Calculated properties

Within r2SCAN meta-GGA, LaPd6Si4 (P-6m2, no. 187) is found to have a N(E_F) of 0.40 per eV per atom.

Within r2SCAN meta-GGA, Th3Pt4 (R-3, no. 148) is found to have a N(E_F) of 0.61 per eV per atom.

Nb2Fe5SiB2 (P4/mbm, no. 127) was studied in r2SCAN meta-GGA, where its N(E_F) equals 0.30 per eV per atom.

Ag2Au3Zn6 (Cmmm, no. 65) was studied in r2SCAN meta-GGA, where its N(E_F) equals 0.25 per eV per atom.

Within r2SCAN meta-GGA, V4Mn3Ni (Pmmm, no. 47) is found to have a N(E_F) of 0.69 per eV per atom.

Y3ScAg2 (P4/mmm) was studied in r2SCAN meta-GGA, where its N(E_F) equals 0.78 per eV per atom.

Ca3Co4As4 (I-43m) was studied in r2SCAN meta-GGA, where its N(E_F) equals 0.34 per eV per atom.

Within r2SCAN meta-GGA, MnCuZnGa (F-43m) is found to have a N(E_F) of 0.39 per eV per atom.